{"formula": "amorphous Si3N4 surface with 4.3 NH2 nm⁻² and 4.3 NH nm⁻²", "case": "reaction MoOF4 → MoOF3* + F* at a full inhibitor layer of acetic acid (bound by AcOH + NH2* → C2H3O2* + NH3; 4.3 per nm²), 1.16 nm² cell, gas at 10 Pa", "xc": "transition-state theory on rev-vdW-DF2//r2SCAN+rVV10", "remark": "not checked against measurements; from a constrained structure, not a true saddle; its edge-sharing tetrahedra may be unusually reactive; one patch of a glass that a learned potential made; other bonds change too; the product can fall back, so it assumes a further step that takes 1 s; the slab has a lower form; the true top may be higher; with estimated vibrations", "base-10 logarithm of the per-site net rate in s⁻¹ at 250 °C, assuming no competing reactions": -2.8, "base-10 logarithm of the per-site net rate in s⁻¹ at 400 °C, assuming no competing reactions": -4.9, "base-10 logarithm of the per-site net rate in s⁻¹ at 550 °C, assuming no competing reactions": -6.3}
{"formula": "aluminum nitride", "case": "aluminum vacancy complexed with the nitrogen vacancy, charge +3, spin 3/2, about Cs symmetry, nucleus: Al with 4 N at 1.87 to 1.89 Å, 1.89 Å from the atom with the most spin, mean of 2 alike, the higher in isotropic coupling's size of 2 such", "xc": "PBEsol on HSE06 geometries", "remark": "a state with opposed spins is lower; the ground state is unsure", "aluminum-27 nuclear quadrupole coupling eQV_zz/h [MHz]": 3.89, "∫(ρ↑ − ρ↓) dV over the atom's Voronoi cell [electrons]": 0.002}
{"formula": "zinc oxide", "case": "sulfur on the oxygen site, neutral, 1e20 defects/cm³", "xc": "PBEsol (partly with r2SCAN force constants) + T-matrix and Boltzmann transport", "remark": "the same calculation in r2SCAN missed its lab check; the longest shear waves are probably too slow", "mean rate of pure mass-difference scattering of phonons by defects at 0.5 THz [ns⁻¹]": 0.00075, "mean rate of pure mass-difference scattering of phonons by defects at 1 THz [ns⁻¹]": 0.011}
{"formula": "amorphous In-Ga oxide (In:Ga = 1:5)", "case": "O atom (bonded to 1 In and 2 Ga at 1.87 to 2.11 Å), defect-free, quenched sample 2", "xc": "HSE06 on r2SCAN geometries", "remark": "such values missed their lab check; a learned potential made the glass", "NQCC C_Q for ¹⁷O [MHz]": 5.92}
{"formula": "reaction Al(EtCp)(CH3)* → Al(EtCp)* + CH3* on Al/Co-terminated CoAl(110)", "xc": "harmonic transition-state theory on RPBE//rev-vdW-DF2", "remark": "a much lower path may exist", "log₁₀ of the forward rate constant k_f (s⁻¹) at 200 °C": -6.1, "log₁₀ of the forward rate constant k_f (s⁻¹) at 300 °C": -3.0, "log₁₀ of the forward rate constant k_f (s⁻¹) at 400 °C": -0.9, "log10 k_b (s⁻¹ per site, unit coverages) at 300 °C": -7.9}
{"formula": "*CH3C(N)NC(CH2)CH2O + *O → *CH3C(N)NC(CH2)CHO + *OH on Cu(111)", "xc": "optB88-vdW//rev-vdW-DF2", "remark": "the same calculation in rev-vdW-DF2 missed its lab check", "activation barrier with respect to the separately adsorbed reactants [eV]": 1.18}
{"formula": "amorphous InZnO_x (In/Zn = 1/3)", "case": "nearest metal to an H on metal at an O vacancy holding one H (charge -1; with two electrons trapped on metals)", "xc": "HSE06 ΔSCF on r2SCAN geometries", "remark": "not checked against measurements; a learned potential made the glass; most sites may ionize in a larger cell; some sites include a lasting rearrangement of the glass; most sites are probably less stable than at charge +1", "Zn 2p XPS BE shift variability between sites where the probed atom is Zn (1 SD, n = 8) [eV]": 0.30}
{"formula": "5-layer stack of BN in Ab Bc Ca Bc Ca stacking", "case": "sites lettered from the bottom, anions in capitals", "xc": "rev-vdW-DF2 with spin-orbit coupling", "remark": "not checked against measurements", "energy of the valence band top at K measured from the vacuum level above [eV]": -5.763, "fraction of the VBM probability density in layer 1 from the bottom [%]": 100, "fraction of the VBM probability density in layer 2 from the bottom [%]": 0.00, "fraction of the VBM probability density in layer 3 from the bottom [%]": 0.00, "fraction of the VBM probability density in layer 4 from the bottom [%]": 0.00, "fraction of the VBM probability density in layer 5 from the bottom [%]": 0.00}
{"formula": "CF3CH2OH → CF3CHOH + H (gas phase)", "case": "parent molecule: 2,2,2-trifluoroethanol", "xc": "B2GP-PLYP-D3(BJ)//ωB97X-D3(BJ)", "remark": "not checked against measurements", "dissociation energy at 0 K [eV]": 3.99}
{"formula": "interstitial C solute at the asymmetric Σ17 grain boundary in fluorite-phase CoSi2 with boundary planes (1 -5 5) and (-7 -1 1) and misorientation angle 61.9°", "case": "site ranked 1 of 107 from the most stable by a learned potential, 0.99 solute atoms per nm²", "xc": "r2SCAN", "remark": "not checked against measurements; may depend on the cell's size", "segregation energy ΔE_seg from the energetically preferred site in bulk CoSi2 (negative = attractive) [eV]": -1.11}
{"formula": "bare NiSi (010) substrate (Pnma axes, b < a, c)", "case": "surface Ni atom (bonded to 4 Si, and to Cl of the adsorbate; 0.2 Å above the adsorbate-free surface's top heavy atom) beside reacted SiMe2Cl2 (split into C2H6ClSi (on Ni and Si) and Cl (on Si)), coverage 0.89 per nm²", "xc": "RPBE ΔSCF on r2SCAN+rVV10 geometries", "remark": "its lab check passed, but had no case like this; the thin slab distorts; the surface is metastable, as it has a lower form; its calibration, in a metal, may not carry over; other products may be lower", "nickel 2p3/2 electron binding energy below the Fermi level after calibration against a single experimental peak [eV]": 852.79}
{"formula": "ZnO (P63mc) with Ti on 2.08% of the Zn sites (8.8×10²⁰ cm⁻³)", "case": "periodic array of neutral dopants, at the undoped r2SCAN lattice, no spin-orbit coupling", "xc": "LAK on r2SCAN geometries", "remark": "the same calculation in HSE06 missed its lab check; the Fermi level is uncertain", "height of the Fermi level above the valence band top [eV]": 2.852, "increase in the optical absorption threshold energy [eV]": 1.568}
{"formula": "the reaction Ta(CH3O)5(g) + 2 SiH2I2(g) → TaSi2(s) + 5 CO(g) + 15/2 H2(g) + 4 HI(g)", "xc": "optB88-vdW//rev-vdW-DF2", "remark": "this method missed its lab check, putting depositions too far uphill", "reaction energy (electronic) [eV]": 13.02, "ΔG_rxn (200 °C, each gas at 1 bar) [eV]": 2.79, "ΔG_rxn (300 °C, each gas at 1 bar) [eV]": 1.08, "ΔG_rxn (400 °C, each gas at 1 bar) [eV]": -0.64}
{"formula": "As in place of one Si atom 4.6 Å below the Si/Ti-terminated C54-TiSi2(131) surface", "case": "axes a < b < c", "xc": "r2SCAN+rVV10 on rescaled rev-vdW-DF2 geometries", "remark": "the same calculation in rev-vdW-DF2 missed its lab check on pure metals", "reaction energy of As-for-Si substitution by AsH3 gas, with 3/2 H2(g) and solid Si as by-products [eV]": -0.73}
{"formula": "Mo(110) with half a monolayer of O adsorbed at three-fold hollows in a (2×1) pattern", "case": "surface Mo atom (bonded to O and 10 Mo, and to O of the adsorbate; 1.1 Å below the adsorbate-free surface's top heavy atom; one of 2 alike) beside reacted SiMe3(OEt) (split into C3H9Si (on O) and C2H5O (on Mo)), coverage 0.89 per nm²", "xc": "r2SCAN on r2SCAN+rVV10 geometries", "remark": "other products may be lower", "Mo Bader charge (ground state) [e]": 0.56, "Bader charge of Mo with the core hole (hole charge included) [e]": 0.12}
{"formula": "amorphous In-Ga-Zn-O (In:Ga:Zn = 1:1:4)", "case": "Zn atom (bonded to 4 O; 3.75 Å from the defect) at an O vacancy (charge +2; the missing O was bonded to 1 In and 3 Zn; nearest metals In at 1.6 Å, Zn at 2.5 Å, Zn at 2.5 Å, Zn at 2.7 Å and Ga at 3.0 Å)", "xc": "r2SCAN", "remark": "not checked against measurements; a learned potential made the glass; without the cell's charged background, about 0.2 eV higher per unit of positive charge; with the core hole its sign may differ", "initial-state Zn 1s core-level binding energy shift relative to the Zn average in the defect-free film [eV]": -0.34, "initial-state ΔBE(Zn 1s) vs. the same atom without the defect [eV]": 0.18}
{"formula": "amorphous In-Ga-Zn oxide (In:Ga:Zn = 5:1:3)", "case": "O atom (bonded to 3 In; 3.38 Å from the defect) at an O vacancy holding one H (charge -1; as H on metal; the missing O was bonded to 1 Ga and 2 Zn; nearest metals In at 1.6 Å, In at 1.8 Å, Zn at 1.9 Å, Zn at 3.5 Å and In at 3.6 Å)", "xc": "r2SCAN", "remark": "not checked against measurements; a learned potential made the glass; it may ionize in a larger cell; metals trap two of the electrons, and in HSE06 such forms are almost never as stable as charge +1; without the cell's charged background, about 0.2 eV higher per unit of positive charge; with the core hole its sign may differ", "initial-state O 1s core-level binding energy shift relative to the O average in the defect-free film [eV]": -0.49, "initial-state ΔBE(O 1s) vs. the same atom without the defect [eV]": -0.07}
{"formula": "OH/H-terminated Si(100)-(2×1) (one of each per dimer, all OH on the same side of the dimer row)", "case": "surface Si atom (bonded to H and 2 Si, and to C of the adsorbate; 1.5 Å below the adsorbate-free surface's top heavy atom) beside reacted hexafluorobutadiene (split into C4F5 (on Si) and F (on Si)), coverage 0.85 per nm²", "xc": "HSE06 ΔSCF on r2SCAN+rVV10 geometries", "remark": "its lab check passed, but had no case like this; other products may be lower", "BE(Si 2p3/2) relative to E_vac of the surface prior to adsorption (single-line experimental calibration) [eV]": 104.32, "Si 2p3/2 relative binding energy (substrate line set to zero) [eV]": 0.63}
{"formula": "gallium phosphide", "sg": "F-43m", "case": "in tension along [100], other stresses relaxed", "xc": "r2SCAN", "separation of the gallium–phosphorus neighbours most extended by the load at 27.5% applied tensile strain [Å]": 2.536, "separation of the gallium–phosphorus neighbours most extended by the load at 30% applied tensile strain [Å]": 2.556, "separation of the gallium–phosphorus neighbours most extended by the load at 32.5% applied tensile strain [Å]": 2.575, "separation of the gallium–phosphorus neighbours most extended by the load at 35% applied tensile strain [Å]": 2.593, "separation of the gallium–phosphorus neighbours most extended by the load at 37.5% applied tensile strain [Å]": 2.608}
{"formula": "the reaction Ir(C2H4)(Cp)* → Ir(C2H4)* + (Cp)* on Ir(211)", "xc": "harmonic transition-state theory on rev-vdW-DF2", "remark": "this method missed its lab check on barriers; no saddle, as the path falls straight to the products", "log10 k_b (s⁻¹ per site, unit coverages) at 300 °C": 3.3}
{"formula": "wurtzite-phase Al0.67Sc0.33N(0001) layer between two aluminum (111) contacts held at the same potential", "case": "8 cation planes thick, ordered alloy with zigzag chains of the rarer cation, fcc Al strained to fit the film, abrupt single-domain model", "xc": "PBEsol with a finer k-mesh on r2SCAN+rVV10 geometries", "remark": "the same calculation in HSE06 missed its lab check; an electrode reconstructed", "φ_Bn at the interface where P points from the electrode into the film [eV]": 0.71, "electron Schottky barrier height with polarization pointing toward the interface [eV]": 0.85, "depth of the valence-band maximum below the electrode Fermi level (P away from the interface) [eV]": 2.16, "Schottky barrier for holes Φ_Bp (P toward the contact) [eV]": 2.01}
{"formula": "β-gallium oxide", "case": "scandium on the gallium site, in its lowest form at each charge", "xc": "HSE06", "remark": "not checked against measurements", "change in defect formation energy at -1.5% volumetric strain under hydrostatic deformation, charge state 0 [meV]": 105, "change in defect formation energy at +1.5% volumetric strain under hydrostatic deformation, charge state 0 [meV]": -102, "E_form(ε_biax = -2%) − E_form(ε_biax = 0), (001) plane, q = 0 [meV]": 203, "E_form(ε_biax = +2%) − E_form(ε_biax = 0), (001) plane, q = 0 [meV]": -207, "formation energy relative to the unstrained crystal at -1% strain under [100] uniaxial stress, defect charge 0 [meV]": 25, "formation energy relative to the unstrained crystal at +1% strain under [100] uniaxial stress, defect charge 0 [meV]": -24}
{"formula": "TaN(001)/amorphous HfO2/TaN(001)", "case": "Ta atom (bonded to 6 N at 2.15 to 2.27 Å and 1 Ta at 2.85 Å; 4.3 Å into the electrode from the electrode's outer plane) in a stack", "xc": "LAK ΔSCF on r2SCAN geometries", "remark": "atoms' shifts narrowly missed their lab check; one small model of the interface", "Ta 4f binding energy relative to gas-phase TaF5 (solid referenced to the Fermi level, gas to the vacuum level) [eV]": -11.73, "Ta 4f CLS vs. mean BE inside the electrode [eV]": -0.08}
{"formula": "YAG (YAG)", "case": "zirconium on the aluminum site, on the 16a site with 6 O neighbours at a mean 1.92 Å", "xc": "r2SCAN", "Bader charge of the Zr atom in charge state +1 [e]": 2.69}